DFT results

Zn₂Ni₃Li (No. 164), spin-orbit: if heavy | r2SCAN | minimum over directions of the phonon-limited resistivity ρ at 300 K (r2SCAN, with SOC correction if any) 4.99 uOhm cm | ρ_max/ρ_min over directions (r2SCAN, SOC-corrected where applicable) 1.29 | resistivity due to phonon scattering at 77 K, calculated with Ziman's formula 0.91 uOhm cm | (1/ρ)(dρ/dT) of the phonon-limited resistivity at 300 K in r2SCAN with any SOC correction 0.363 % per K | τ_Drude (300 K, r2SCAN, SOC-corrected where applicable) 37.5 fs | plasma frequency (r2SCAN, with any SOC correction) 4.92 eV
ScAlCO (P-3m1) | HSE06 with spin-orbit coupling where it matters, at 300 K | n-type DOS effective mass m_d* at the HSE06 level 2.00 m_e